First-principles data

Calculations on AlI at Al-terminated ZrAl$_{3}$(110) (D0₂₃ phase) with optB88-vdW//rev-vdW-DF2 (remark: the same calculation in rev-vdW-DF2 missed its lab check on binding energies) yield a Gibbs free energy change on adsorption (harmonic) at 200 °C and 10 Pa of -0.71 eV, a Gibbs free energy change on adsorption (harmonic) at 300 °C and 10 Pa of -0.47 eV and a Gibbs free energy change on adsorption (harmonic) at 400 °C and 10 Pa of -0.23 eV. With optB88-vdW//rev-vdW-DF2, we obtain for PH$_{3}$(ads) on NiAl(100) with Al termination (remark: the same calculation in rev-vdW-DF2 missed its lab check on binding energies) a Gibbs free energy change on adsorption (harmonic) at 200 °C and 10 Pa of 0.24 eV, a Gibbs free energy change on adsorption (harmonic) at 300 °C and 10 Pa of 0.45 eV and a Gibbs free energy change on adsorption (harmonic) at 400 °C and 10 Pa of 0.67 eV.